First-principles data

## β-Si3N4 in P63/m, C on Si's site next to a vacancy of N, charge 0, spin 1/2, on the N site with 3 Si at a mean 1.73 Å, about Cs symmetry, nucleus: N with 1 C at 1.46 Å and 2 Si at 1.76 to 1.78 Å, 1.46 Å from the atom with the most spin, mean of 2 alike
HSE06 hybrid DFT results
isotropic ¹⁴N hfcc: -0.21 MHz
¹⁴N dipolar HFCC A<sub>dip</sub> (A∥ = A<sub>iso</sub> + 2A_dip): 2.91 MHz
net spin within the atom's Voronoi cell: 0.053 electrons
PAW-sphere p spin population of the atom: 0.018 electrons